Sb4As2Se3 (P-3m1, trigonal) was studied in HSE06 hybrid DFT, where its theoretical VBM–CBM gap equals 0.00 eV.
Within HSE06 hybrid DFT, Cd3HgTe4 (I-42m, tetragonal) is found to have a theoretical VBM–CBM gap of 1.15 eV. In experiments on Cd0.75Hg0.25Te (alloy, F-43m), the optical gap is 1.15 eV (film, electrodeposited as x = 0.72, annealed at 300 C with Hg loss, optical absorption).
B20 MnSi (P213) was studied in r2SCAN meta-GGA, where its theoretical VBM–CBM gap equals 0.00 eV. In the lab, MnSi (P213) shows a band gap of 0 eV (a metal, no gap).
ScYSrTe4 (P2/m, monoclinic) was studied in HSE06 hybrid DFT, where its theoretical VBM–CBM gap equals 1.02 eV.
Within r2SCAN+U, schafarzikite (FeSb2O4) is found to have a theoretical VBM–CBM gap of 1.60 eV.
Within QSGW, zinc-blende InP (F-43m) is found to have a theoretical VBM–CBM gap of 1.61 eV. When InP (F-43m) is measured, the band gap is 1.29 eV (zinc-blende).
magnesium metaborate (Pbcn, orthorhombic) was studied in HSE06 hybrid DFT, where its theoretical VBM–CBM gap equals 7.04 eV.
MoCa3O6 (R-3, rhombohedral) was studied in HSE06 hybrid DFT, where its theoretical VBM–CBM gap equals 4.02 eV.
Within HSE06 hybrid DFT, Ho2CTe (R-3m) (remark: 4f levels left out) is found to have a theoretical VBM–CBM gap of 0.00 eV.
Within r2SCAN+rVV10, SnPbTe2 (P4/mmm, tetragonal) (remark: without spin-orbit coupling) is found to have a theoretical VBM–CBM gap of 0.13 eV.
Within HSE06 hybrid DFT, Mn4SrO8 (C2/m, monoclinic) is found to have a theoretical VBM–CBM gap of 2.71 eV.
Within HSE06 hybrid DFT, Bi2Sr4O (I4mm, tetragonal) is found to have a theoretical VBM–CBM gap of 1.43 eV.